## h-BN [P6<sub>3</sub>/mmc, no. 194], pair made of a hydrogen interstitial defect and a nitrogen monovacancy (H<sub>i</sub>–V<sub>N</sub>), at the measured lattice, charge +1, spin 1/2, about Cs symmetry, nucleus: B with 2 N at 1.39 to 1.40 Å, with the most spin, mean of 2 alike
r²SCAN on HSE06 geometries results
remark: this charge is never the stable one
quadrupole coupling eQVzz/h of ¹¹B: -4.16 MHz
net spin on the atom (in its Voronoi cell): 0.307 electrons